DFT results

SevenNet-l3i5 (machine-learned potential) gives Ta5CoRu5Pt in Imm2 a G_H of 28.75 GPa, a Young's modulus E in the Hill approximation of 83.07 GPa, a Hill-averaged Poisson ratio of 0.445, a longitudinal sound speed in the polycrystalline material of 4.428 km s⁻¹, a polycrystalline transverse sound velocity of 1.395 km s⁻¹ and a Debye temperature (elastic) of 189.3 K.
r²SCAN predicts that PdNi4 in C2/m has a V/N of 11.5 Å³ per atom.
rSCAN predicts that Pd3In in Pm-3m (+1.2% biaxial strain in the (110) plane) has an electronic density of states near the Fermi level (within about 0.2 eV) of 0.756 states/eV per atom, an avg. Fermi velocity v_F of 3.685 10⁵ m/s, an energy difference ΔE with respect to the unstrained lattice of 3.153 meV per atom and a mean in-plane normal stress in the tension-positive convention of 2.684 GPa.
rev-vdW-DF2 predicts that ZnAg2C2O6 in P-3 has a V/N of 12.2 Å³ per atom.
BLYP gives Mg2TiO4 in P-3m1 (on the lattice of Mg2SiO4) (remark: doubtful) an effective mass of electrons of 0.87 m₀.
r²SCAN predicts that Ga2AlB2P5 in R3m (under uniaxial strain of +2% in the [0001] direction) has a mean transverse normal strain of -0.364 %.
r²SCAN predicts that CaBNO5 in P3121 has a V/N of 9.8 Å³ per atom.
SCAN gives BePbPSb in Cc (cell parameters taken from BeSnPSb) an electronic density of states near the Fermi level (within about 0.2 eV) of 0.087 states/eV per atom.
TASK predicts that CrPd2Ni in I-4m2 has a calculated band-gap energy of 0.00 eV.
GGA-PBEsol gives FeCoPd4Ni10 in C2/m (-0.5% uniaxial strain along [010]) a V/N of 11.7 Å³ per atom.
r²SCAN gives beta-lithium orthotantalate (under uniaxial strain of -1% in the [100] direction) (remark: doubtful) an effective mass of electrons of 1.67 m₀.
GGA-PBEsol gives ZrMoWO8 in Cm (under uniaxial strain of +0.75% in the [010] direction) a first-shell O bond distance (max.) of 1.821 Å and a mean transverse normal strain of -0.482 %.